Simulation summary

According to PET-MAD-S 1.6 (machine-learned potential), In3TlAl2Sb6 (Pmm2) has a lowest Γ-point phonon frequency excluding acoustic modes (imaginary reported as negative) of 28.32 1/cm.